At the r2SCAN level, a periodically ordered alloy containing 1 Y_Cu per 16 Cu lattice sites in Cu (space group Fm-3m, #225) (neutral Cu15Y cell of symmetry Im-3m, in tension along [110], other stresses relaxed) shows a stored elastic energy at 1% elongation of 0.4 meV atom⁻¹, a stored elastic energy at 2.5% elongation of 2.1 meV atom⁻¹, a stored elastic energy at 3.8% elongation of 4.3 meV atom⁻¹, a stored elastic energy at 4.4% elongation of 5.5 meV atom⁻¹, a stored elastic energy at 5% elongation of 6.8 meV atom⁻¹ and a stored elastic energy at 5.8% elongation of 8.4 meV atom⁻¹. At the r2SCAN+rVV10 level, the reaction Ta(NtBu)(NEt2)3 → Ta(NtBu)(NEt2)2* + NEt2* (dissociative adsorption) on bare α-Al2O3(0001) (1.37 nm² cell) (remark: so low a frequency is only rough) shows a lower bound on the magnitude of the TS imaginary frequency of 46 cm-1. At the r2SCAN level, the (010) surface of Cu3Sn (space group Pmmn) (D0a structure, axes b < c < a, 17.1 Å slab, relaxed in the 1×1 cell, cut between atomic planes 2.14 Å apart, with Cu and Sn outermost on both sides, for the Cu atom 2.39 Å below the outermost atom) shows a z − z_bulk (z along the outward surface normal) of 0.02 Å, an in-plane shift Δr∥ from the bulk lattice site of 0.09 Å, a q_Bader of -0.08 e and a nearest-neighbor Cu-Cu distance of 2.559 Å. According to LDA, RP-phase Sr4Zr3O10 ((001) film at -2% biaxial strain, space group P21/c, the ideal Ruddlesden-Popper cell's axes a ≤ b, single domain at 0 K and fixed strain) (remark: not checked against measurements; the Ruddlesden-Popper cell can't hold tilts that may lower it) has a smallest principal component of the static permittivity tensor of 22.9, a second-largest eigenvalue of the total (electronic + ionic) dielectric tensor of 30.1 and a largest principal component of the total (electronic + ionic) static dielectric tensor of 31.3. According to r2SCAN, In_N in trigonal Ta2N (space group P-31m, #162) (the lowest of the inequivalent sites, rich limits set by the pure elements or spontaneous vacancies, ignoring other compounds) (remark: not checked against measurements) has a solution energy of In under Ta-rich conditions, relative to bulk In of 7.36 eV and a solution energy of In under N-rich conditions, relative to bulk In of 10.44 eV. According to HSE06, P_Al in 2H-AlN (net spin 1 μB at charge -1 and 0 μB at charge -2) (remark: one charge is never the lowest (negative U); such energies were too low in their lab check) has a vertical transition energy for radiative electron capture, initial charge state -1 of 0.12 eV, a vertical photoionisation energy for electron release from charge state -2 of 1.98 eV, a vertical luminescence energy for valence-band hole capture, initial defect charge -2 of 3.61 eV and a vertical photoionization energy for hole emission from charge state -1 of 5.48 eV. According to DD-PBE0 on HSE06 geometries, the (H_i + Al_Hf) complex in ferroelectric orthorhombic HfO2 (charge -1, spin 1/2, about C1 symmetry, nucleus: O with 1 H at 0.98 Å, 1 Al at 1.95 Å and 2 Hf at 2.37 to 2.40 Å, 2.37 Å from the atom with the most spin) (remark: this charge is never the stable one; the electron may be partly the host's own) has a ¹⁷O Fermi contact term of -38.6 MHz, an anisotropic ¹⁷O hyperfine coupling constant b (A∥ = a + 2b) of -1.10 MHz, a quadrupolar coupling constant χ of oxygen-17 of -4.86 MHz and a Voronoi spin population of the atom of 0.057 electrons. According to HSE06, hydrogen interstitial (H_i) in a-In-Ga-Zn-O with In:Ga:Zn = 1:3:2 (168-atom sample no. 3, Fermi level at the conduction band minimum, against ½H2) (remark: a learned potential made the glass; the activation energy is too high, to judge by measurements) has an E_f + Em (lowest formation energy, long-range migration barrier), q = +1 of 0.57 eV. At the HSE06 ΔSCF on r2SCAN geometries level, the (Si_Y + Ca_Y) complex in cubic Y2O3 (space group Ia-3, #206) (charge 0, on the Y site with 6 O at 2.25 to 2.33 Å, atom: Si with 4 O at 1.67 to 1.69 Å, part of the defect) (remark: such values missed their lab check; the frozen core may make Si's shifts 10 to 20% too large) shows a Si 2p BE shift referenced to the silicon-on-yttrium defect with charge +1 of -0.29 eV. At the harmonic transition-state theory on r2SCAN+rVV10//rev-vdW-DF2 level, the reaction MoCp2Cl2* + Zn* → MoCp2Cl* + ZnCl* on Mo(110) precovered with 14.3 Zn per nm² (1.75 nm² cell) (remark: the same calculation in rev-vdW-DF2 missed its lab check on clean surfaces' barriers; the path may rise further; only an estimate, as no saddle converged; may be too fast, as any rise to the separated fragments isn't counted) shows a log10(kf/s⁻¹) at 200 °C, per site at unit coverages of 9.4, a log10(kf/s⁻¹) at 300 °C, per site at unit coverages of 9.9 and a log10(kf/s⁻¹) at 400 °C, per site at unit coverages of 10.3. According to r2SCAN+rVV10, CH4 adsorbed on GaN(0001), with three F for every four top Ga atoms (coverage 0.95 per nm², intact) (remark: the slab has an unscreened polarization field; a bond of the surface opens) has a q_ads (Bader, net) of 0.12 e and a VL shift upon adsorption of -0.12 eV. At the r2SCAN level, Pt_i in ordered Hf0.5Zr0.5O2 (space group P2_1, #4) (an ordered alloy) (remark: the guest may have taken a host atom's site) shows a nearest-neighbor Pt-Hf distance (charge state -2) of 2.41 Å and a nearest-neighbor Pt-Hf distance (charge state -3) of 2.40 Å. According to r2SCAN, a Zn atom (bonded to 4 O; 2.71 Å from the defect) at interstitial H (charge +1; as a hydroxyl; nearest metals In at 2.7 Å, Zn at 2.7 Å, Zn at 2.8 Å, In at 2.8 Å and In at 2.9 Å) in a-InGaZnO (In:Ga:Zn = 4:1:1) (remark: such values missed their lab check; a learned potential made the glass) has a ⁶⁷Zn quadrupolar coupling constant C_Q of -26.7 MHz and a η (EFG) of 0.40. According to harmonic transition-state theory on r2SCAN+rVV10//rev-vdW-DF2, the reaction CHCHCC(O)CH2CH2CC* → CCHCC(O)CH2CH2CC* + H* on Ir(100) (remark: the same calculation in rev-vdW-DF2 missed its lab check on barriers) has a log10 kf(200 °C) in s⁻¹ of 0.5, a log10 kf(300 °C) in s⁻¹ of 2.8, a log10 kf(400 °C) in s⁻¹ of 4.4 and a 300 °C reverse rate constant per site at unit coverages, log10(k/s⁻¹) of 5.2. According to DD-PBE0 on HSE06 geometries, Os on Ga's site in InGaZnO4 (space group P2/m) (Ga and Zn ordered in rows, charge 0, spin 3/2, about Cs symmetry, nucleus: Ga with 5 O at 1.84 to 2.24 Å, 3.44 Å from the atom with the most spin, mean of 2 alike) (remark: the isotropic part lacks core polarization) has an A_iso(⁶⁹Ga) of 51.7 MHz and a ⁶⁹Ga anisotropic hyperfine parameter b (A∥ = a + 2b) of 2.25 MHz. According to HSE06, a Si vacancy near the Al2O3/Si(001) interface (1.8 Å into the Si from interface 2, the lower (001) face of Si against Al2O3, at a site bonded to 4 Si) (remark: one site in one model) has a net spin magnetic moment in charge state +1 of 1 μB, a shortest Si–Si internuclear distance across the vacancy with defect charge q = +1 of 2.42 Å and a highest Hirshfeld atomic spin density, on Si, q = +1 of 0.49 μB. At the PBEsol level, the (O_i + N_Ge) complex in diamond-cubic Ge (at the measured lattice, charge +1, Cs symmetry, local vibrational mode: the highest of 5, an asymmetric Ge-O-Ge stretch) shows a harmonic wavenumber for a supercell of 64 lattice sites with single-k-point sampling of 810 cm-1. According to r2SCAN with a full core hole, the mean spectrum of 64 random O atoms in a-InGaZnO (In:Ga:Zn = 1:2:1) (defect-free, 1 eV broadening, energy scale calibrated to ZnO's measured peak) (remark: such values missed their lab check; a learned potential made the glass) has a X-ray absorption onset E_onset at the O K edge (0.25 Mb criterion) of 532.18 eV, a centre of gravity of the oxygen K-edge X-ray absorption spectrum over 528–548 eV of 538.62 eV and an energy of the sole O K-edge XANES peak of 534.4 eV. According to r2SCAN on r2SCAN+rVV10 geometries, a surface Ge atom (bonded to 2 Si and Ge, and to F of the adsorbate; 0.5 Å below the adsorbate-free surface's top heavy atom) beside reacted SF6 (split into F3S (on Ge), F (on Ge) and 2 × F (on Si)) on clean p(2×2)-reconstructed Si0.5Ge0.5(100) surface with asymmetric dimers (coverage 0.82 per nm²) (remark: one random arrangement of the alloy; other products may be lower) has a Bader charge on Ge in the ground state of 0.50 e and a Ge Bader charge (core-hole state, incl. hole charge) of 0.10 e. According to r2SCAN, an O atom (bonded to 1 In and 3 Zn; 2.86 Å from the defect) at interstitial H (charge -1; as a hydroxyl; nearest metals Zn at 2.3 Å, Zn at 2.3 Å, Zn at 2.5 Å, Zn at 2.5 Å and In at 2.6 Å) in indium zinc oxide (amorphous, 1 In per 5 Zn) (remark: such values missed their lab check; a learned potential made the glass; it may ionize in a larger cell; metals trap two of the electrons, and in HSE06 such forms are almost never as stable as charge +1) has a nuclear quadrupole coupling constant C_Q of ¹⁷O of 2.72 MHz and a η (EFG) of 0.62. According to r2SCAN+rVV10, a 5-atom Mg cluster on bare MgO(100) (unreacted with the surface) (remark: this method missed its lab check; a larger cell may hold a lower, longer shape) has a heaped or upright minus flat-lying energy difference of 0.02 eV. At the PBEsol level, the band of the O-H stretch of weakly hydrogen-bonded OH bonded to Si (the lower in wavenumber of 2 such; one mode per cell) at the reacting site before the step O-H* + Ru(EtCp)(dmpd) → O-Ru(EtCp)* + Hdmpd (dmpd = 2,4-dimethylpentadienyl) on low-cristobalite SiO2(101) (single-silanol coverage: 4.9 nm⁻²) (1.6 nm² cell) shows an average bond length for the stretching mode of 0.984 Å. At the HSE06 level, Sc on Zr's site next to a vacancy of O in monoclinic ZrO2 (space group P21/c) (charge 0, spin 1/2, on the O site with 3 Zr at a mean 2.09 Å, about C1 symmetry, nucleus: Zr with 6 O at 2.04 to 2.26 Å, 3.45 Å from the atom with the most spin) (remark: hardly checked against measurements for such a metal; much of the isotropic part may be the PAW potential's error; the isotropic part is numerically unsure by about 3 MHz; the orbital term is left out, and may be large; the isotropic part lacks core polarization) shows a ⁹¹Zr principal hyperfine coupling constant of smallest magnitude of -23.7 MHz, an intermediate-magnitude principal value of the ⁹¹Zr hyperfine tensor of -31.2 MHz and an A(⁹¹Zr) principal value (largest in magnitude) of -61.6 MHz. At the harmonic transition-state theory on RPBE//rev-vdW-DF2 level, *N(CH3)2 → *CH3NCH2 + *H on NiAl(100) (Al-terminated) (remark: the barrier may be too low, as DFT didn't follow the whole path) shows a log10 kf(200 °C) in s⁻¹ of 5.9, a log10 kf(300 °C) in s⁻¹ of 7.2, a log10 kf(400 °C) in s⁻¹ of 8.1 and a 300 °C reverse rate constant per site at unit coverages, log10(k/s⁻¹) of 2.8.